Computed values

compound, space group, case, theory, result
Ge2SeTe, "R3m, rhombohedral", "ε = +3% along [1-100], all other strain components zero", LDA, total energy per atom referenced to zero strain 5.399 meV/atom; stress along the uniaxial loading direction (positive for tension) 2.331 GPa
Al2Ga2SbAs3, Pmm2, -0.75% biaxial strain in the (001) plane, r²SCAN, total energy per atom referenced to zero strain 0.971 meV/atom; direction-averaged in-plane stress σip (positive for tension) -0.862 GPa
orthorhombic magnesium silicon nitride, "Pna21, orthorhombic", +0.8% (001) biaxial strain, PBEsol, total energy per atom referenced to zero strain 1.654 meV/atom; direction-averaged in-plane stress σip (positive for tension) 3.069 GPa
α-As2Te3, C2/m, -4.5% uniaxial strain along [001], r2SCAN+D3(BJ)+SOC, total energy per atom referenced to zero strain 6.924 meV/atom; stress along the uniaxial loading direction (positive for tension) -1.671 GPa
alpha-quartz GeO2, P3121, -0.8% uniaxial strain along [1-100], MACE-MPA-0+D3(BJ) (machine-learned potential), total energy per atom referenced to zero strain 0.158 meV/atom; stress along the uniaxial loading direction (positive for tension) -0.463 GPa
ZrGeO4, Cmmm, "-2.25% uniaxial strain along [100], other dimensions held", r²SCAN, total energy per atom referenced to zero strain 9.180 meV/atom; stress along the uniaxial loading direction (positive for tension) -11.44 GPa
Pb4SeTe3, "P4/mmm, tetragonal", +1.5% (110) biaxial strain, r²SCAN, total energy per atom referenced to zero strain 5.416 meV/atom; direction-averaged in-plane stress σip (positive for tension) 1.648 GPa
wurtzite InP, P63mc, +3% shear strain between [11-20] and [0001], PBEsol, total energy per atom referenced to zero strain 1.888 meV/atom; tangential stress 0.799 GPa
HgZnSSe, "P3m1, trigonal", +1% (0001) biaxial strain, Stillinger-Weber (force field), total energy per atom referenced to zero strain 1.665 meV/atom; direction-averaged in-plane stress σip (positive for tension) 1.130 GPa
MgZnO2, P-6m2, +0.8% uniaxial strain along [1-100], rigid-ion Morse (force field), total energy per atom referenced to zero strain 0.130 meV/atom; stress along the uniaxial loading direction (positive for tension) 0.486 GPa
magnesium selenide, "R3m, rhombohedral", +2% [1-100] uniaxial strain, PBEsol+D3(BJ), total energy per atom referenced to zero strain 1.283 meV/atom; stress along the uniaxial loading direction (positive for tension) 0.807 GPa
GaBP2, P3m1, +1.5% biaxial strain in the (0001) plane, PET-OMAD-S+D3(BJ) (machine-learned potential), total energy per atom referenced to zero strain 4.993 meV/atom; direction-averaged in-plane stress σip (positive for tension) 3.452 GPa
cadmium diarsenide, "I4122, tetragonal", -2.25% [110] uniaxial strain, LDA, total energy per atom referenced to zero strain 2.633 meV/atom; stress along the uniaxial loading direction (positive for tension) -1.522 GPa
germanium carbide, "R-3m, rhombohedral", +3% (10-10) biaxial strain, WC, total energy per atom referenced to zero strain 25.32 meV/atom; direction-averaged in-plane stress σip (positive for tension) 10.90 GPa
Cs3K2AgSb2, "R-3m, rhombohedral", "under biaxial strain of -4.5% in the (0001) plane, other dimensions fixed", PET-OMAD-S (machine-learned potential), total energy per atom referenced to zero strain 22.43 meV/atom; direction-averaged in-plane stress σip (positive for tension) -2.253 GPa
Rb2TlI3, "Immm, orthorhombic", "under biaxial strain of +1.5% in the (001) plane, other dimensions fixed", PET-OMat-S (machine-learned potential), total energy per atom referenced to zero strain 1.611 meV/atom; direction-averaged in-plane stress σip (positive for tension) 0.330 GPa